Calculated properties

Formula  Space group  Method  Shear modulus [GPa]  Young's modulus [GPa]
tetragonal iron nitride Fe$_{8}$N  No. 139  DFT (r2SCAN)  83  217